Calculated properties

## rubidium aluminate in Fd-3m
PBE results
electron effective mass: 0.39 m_e

## ordered In0.75Ga0.25S, two-dimensional structure, in-plane ε_xx = ε_yy = -1%
PBE+D3 results
electron effective mass: 0.28 m_e

## Y4AlN5 in R-3m
PBEsol results
remark: doubtful: the gap is so narrow that the bands may be inverted
electron effective mass: 0.20 m_e

## Ga2AlAs3 in P3m1, +2.4% biaxial strain parallel to (0001)
PBEsol results
electron effective mass: 0.04 m_e